First-principles data

1. Ni at the Σ7 (321)[-111] symmetric tilt grain boundary in bcc W, substituting for W 0.6 Å from the boundary plane, one solute atom per 0.94 nm²: r2SCAN meta-GGA (remark: this method missed its lab check) solute segregation energy, referenced to a substitutional site in bulk W (negative values favour segregation) -1.43 eV